DFT results

- P42/nmc Hf0.5Zr0.5O2 containing 3.12 cation% Ca, compensating O vacancies on 1.56% and further uncompensated O vacancies on 1.56% of the O sites, fully relaxed, single Zr16Hf15CaO62 SQS: LDA (remark: not checked against measurements) mean optical permittivity 5.62